Simulation summary

| Compound | Space group | Method | κ_lat at 300 K from Slack's equation [W m⁻¹ K⁻¹] |
|---|---|---|---|
| AgMnP2O8 | P21/c | Slack's formula on r²SCAN+U's elastic constants | 3.6 |